Calculated properties

formula & space group & system & method & a [angstrom] & lattice constant b [angstrom] & c lattice constant [angstrom] & doped-site bond distance d_avg, averaged over the 6 nearest neighbours [angstrom] & relative variation of the volume per atom [%] \\
\hline
V3GeN & Cmcm & B_{N}, 1 out of 6 & DFT-r2SCAN & 3.052 & 9.957 & 7.767 & 2.062 & 0.565 \\